DFT results

Q: What does optPBE-vdW give for BaLa2Zn3 (P4/mmm)?
A: The density of states N(E) averaged over approximately E_F ± 0.2 eV is 0.897 states/eV per atom.

Task: estimate the AM05 result for Hf2CN (P4/nmm).
Answer: density of states N(E) averaged over approximately E_F ± 0.2 eV 0.183 states/eV per atom

Q: What does OFR2 give for Au2Ag (#63)?
A: The density of states N(E) averaged over approximately E_F ± 0.2 eV is 0.287 states/eV per atom.

Task: estimate the PBEsol result for a Ta5Pt(100) slab (#65) (10.0 Å thick).
Answer: density of states N(E) averaged over approximately E_F ± 0.2 eV 1.020 states/eV per atom

Task: estimate the HSE06 result for a Nb4W2Mo3(11-20) slab (#164) (4.5 Å thick).
Answer: density of states N(E) averaged over approximately E_F ± 0.2 eV 1.107 states/eV per atom

Q: What does r2SCAN+rVV10 give for Fe2Co3Ni4 (#12)?
A: The density of states N(E) averaged over approximately E_F ± 0.2 eV is 0.656 states/eV per atom, the DOS spin polarization near E_F is -59.30 % and the largest atomic spin magnetic moment is 3.027 μ_B.

Task: estimate the LDA result for a NbAuAl(11-20) slab (#187) (10.9 Å thick).
Answer: density of states N(E) averaged over approximately E_F ± 0.2 eV 0.708 states/eV per atom

Task: estimate the rMS-RPBEl result for Mn2FeSn (#216).
Answer: density of states N(E) averaged over approximately E_F ± 0.2 eV 1.019 states/eV per atom, average electron speed at the Fermi level 2.568 10⁵ m/s, DOS spin polarization near E_F -45.87 % and largest atomic spin magnetic moment 3.468 μ_B

Task: estimate the r2SCAN result for an Ag3Te(100) slab (#139) (6.4 Å thick).
Answer: density of states N(E) averaged over approximately E_F ± 0.2 eV 0.184 states/eV per atom

Q: What does r2SCAN give for a Zr2NbBi(110) slab (#123) (7.8 Å thick)?
A: The density of states N(E) averaged over approximately E_F ± 0.2 eV is 1.067 states/eV per atom.

Q: What does HSE06 give for the (110) surface of La4CuZn (P4/mmm) (7.9 Å film)?
A: The density of states N(E) averaged over approximately E_F ± 0.2 eV is 0.738 states/eV per atom.

Q: What does HSE06 give for the (100) surface of YIrZn (Cmcm) (4.1 Å film)?
A: The density of states N(E) averaged over approximately E_F ± 0.2 eV is 0.336 states/eV per atom.

Task: estimate the PBEsol result for the (110) surface of NbAu (P4/mmm) (8.0 Å film).
Answer: density of states N(E) averaged over approximately E_F ± 0.2 eV 1.095 states/eV per atom

Q: What does r2SCAN give for Sr2PdIn2Sn4 (#139)?
A: The density of states N(E) averaged over approximately E_F ± 0.2 eV is 0.515 states/eV per atom.

Task: estimate the HSE06 result for a Sc2In2S(11-20) slab (#166) (7.0 Å thick) (remark: doubtful).
Answer: density of states N(E) averaged over approximately E_F ± 0.2 eV 0.453 states/eV per atom

Task: estimate the HSE06 result for a MgLa2Pt2Al3(010) slab (#8) (6.5 Å thick).
Answer: density of states N(E) averaged over approximately E_F ± 0.2 eV 0.521 states/eV per atom